Simulation summary

| crystal | space group | functional | result | expt. |
|---|---|---|---|---|
| B6 Cs4 Sb11 | No. 196 | HSE06 | computed smallest valence-to-conduction band separation at the same k-point 1.12 eV; volumetric mass density 4.17 g/cm³; energy relative to competing phases 1 meV atom⁻¹ | - |
| yttrium tungstate | No. 14 | HSE06 | computed smallest valence-to-conduction band separation at the same k-point 5.24 eV; computed band gap with SOC 5.20 eV | - |
| NiAu3O6 | P3121 | r2SCAN+U | computed smallest valence-to-conduction band separation at the same k-point 0.81 eV; computed band gap with SOC 0.68 eV | - |
| lead disulfide | No. 164 | HSE06 | computed smallest valence-to-conduction band separation at the same k-point 0.98 eV; computed band gap with SOC 0.91 eV | - |
| vanadium(II) oxide | No. 59 | HSE06 | computed smallest valence-to-conduction band separation at the same k-point 3.59 eV | - |
| Cs4ZnGa2SnTe8 | P2 | HSE06 | computed smallest valence-to-conduction band separation at the same k-point 2.09 eV; computed band gap with SOC 1.83 eV | - |
| Lu1 O6 Sb3 | No. 7 | HSE06 | computed smallest valence-to-conduction band separation at the same k-point 3.72 eV | - |
| Cs1 Ga3 Se5 | No. 14 | HSE06 | computed smallest valence-to-conduction band separation at the same k-point 3.03 eV | - |
| Mg1 S2 Zn1 | No. 26 | HSE06 | computed smallest valence-to-conduction band separation at the same k-point 3.83 eV; volumetric mass density 2.99 g/cm³; energy relative to competing phases 17 meV atom⁻¹ | - |
| Al2 As3 Ga1 | No. 9 | HSE06 | computed smallest valence-to-conduction band separation at the same k-point 2.32 eV; computed band gap with SOC 1.98 eV; volumetric mass density 4.20 g/cm³; energy relative to competing phases 3 meV atom⁻¹ | - |
| strontium zirconium selenide | No. 62 | HSE06 | computed smallest valence-to-conduction band separation at the same k-point 0.75 eV | - |
| InAlTe2IBr | P3m1 | HSE06 | computed smallest valence-to-conduction band separation at the same k-point 2.22 eV; computed band gap with SOC 1.71 eV | - |
| aluminium oxide hydroxide | No. 160 | PBEsol | computed smallest valence-to-conduction band separation at the same k-point 5.98 eV | - |
| Ge3 Se2 Te1 | No. 156 | r2SCAN+rVV10 | computed smallest valence-to-conduction band separation at the same k-point 0.63 eV | - |
| O3 Pb1 Po1 | No. 9 | r2SCAN | computed smallest valence-to-conduction band separation at the same k-point 2.92 eV | - |
| CaSc2Hf3Co4Bi4Te2 | P3m1 | HSE06 | computed smallest valence-to-conduction band separation at the same k-point 0.65 eV | - |
| alpha-Al2O3 | R-3c | HSE06 | computed smallest valence-to-conduction band separation at the same k-point 8.10 eV | band gap 8.8 eV (α (sapphire)) |
| Bi2 Sn1 Te4 | No. 166 | HSE06 | computed smallest valence-to-conduction band separation at the same k-point 0.84 eV | - |
| Ga3 O12 Rh5 | No. 146 | HSE06 | computed smallest valence-to-conduction band separation at the same k-point 3.17 eV | - |
| Ga3 In2 La3 O12 | No. 230 | HSE06 | computed smallest valence-to-conduction band separation at the same k-point 4.55 eV | - |
| Br1 Cu1 Pb4 Se4 | No. 156 | HSEsol | computed smallest valence-to-conduction band separation at the same k-point 0.96 eV; volumetric mass density 7.83 g/cm³; energy relative to competing phases 27 meV atom⁻¹ | - |
| Rb1 Sb9 Sn1 Sr10 | No. 45 | HSE06 | computed smallest valence-to-conduction band separation at the same k-point 1.07 eV | - |
| Ca1 Na1 O6 Ta1 Ti1 | No. 7 | HSE06 | computed smallest valence-to-conduction band separation at the same k-point 4.12 eV; computed band gap with SOC 4.04 eV | - |
| O1 P1 Y1 Zn1 | No. 129 | HSE06 | computed smallest valence-to-conduction band separation at the same k-point 2.04 eV; computed band gap with SOC 2.01 eV; volumetric mass density 5.09 g/cm³; energy relative to competing phases 34 meV atom⁻¹ | - |